Q: What does DD-r2SCAN give for the Ti_{Si}-P_{C} associate in 4H-SiC (on the quasi-cubic site of C and the quasi-cubic site of Si, net spin 0 μB at charge +1 and 1 μB at charge 0) (remark: from an extrapolated curve; such barriers missed their lab check, and real ones can be far lower)?
A: The classical capture barrier from the configuration-coordinate curves (electron capture at charge +1) is 0.28 eV.